At the hybrid DFT (HSE06) level, magnesium in an interstitial position in monoclinic As₂Se₃ (with the pure elements as reservoirs) (remark: not converged with the cell's size; a lower state may be missing; not checked against measurements) shows a ΔE_f(q = 0) with the Fermi energy at the VBM of -0.21 eV.

At the transition-state theory on rev-vdW-DF2//r2SCAN+rVV10 level, HfCl4 adsorbed on a full inhibitor layer of 3-hexyne (bound by hexyne → C6H9* + ½ H2; 3.0 per nm²), less one molecule per cell, on bare Pt(111) slab (1.67 nm² cell, gas at 10 Pa) (remark: not checked against measurements; with estimated vibrations) shows a log10 of the equilibrium fractional coverage by the intact molecule at 250 °C, ignoring reactions of -3.2.

According to DFT (r2SCAN), the bcc Ta(110) / Si-terminated fluorite CoSi2(111) junction (listed from the bottom up, matched at 8:5 surface cells, strained by up to 0.8%, each crystal's close-packed rows turned from the last one's by 25°) (remark: an idealized interface) has a Q_Bader/A of the lower Ta of 4.4 e/nm² and a net Bader charge per area of the upper CoSi₂ of -4.4 e/nm².

At the LAK with a full core hole on r2SCAN geometries level, an O atom (neighbours Zn at 1.86 Å (which has 4 O), Zn at 1.90 Å (5 O), Zn at 1.92 Å (4 O)) in amorphous In-Ga-Zn-O (In:Ga:Zn = 1:3:6) (defect-free, quenched sample 1, 1 eV broadening, energy scale calibrated to ZnO's measured peak) (remark: not checked against measurements; a learned potential made the glass) shows an absolute height of the 1st of 3 peaks in the oxygen K-edge absorption spectrum of 0.90 Mb, a cross section at the 2nd of 3 maxima in the O K-edge NEXAFS of 0.88 Mb and an absolute height of the 3rd of 3 oxygen K-edge absorption peaks of 0.47 Mb.